Calculated properties

| crystal | symmetry | case | functional | Λ_median of heat-carrying phonons [nm] | v_median of heat-carrying phonons [km s⁻¹] | median relaxation time of heat-carrying phonons [ps] |
|---|---|---|---|---|---|---|
| zinc pyroarsenate | C2/c | T = 300 K | r2SCAN | 22 | 2.5 | 6.4 |
| K2PrCl5 | Pnma | T = 300 K | r²SCAN+rVV10 | 11 | 1.8 | 5.6 |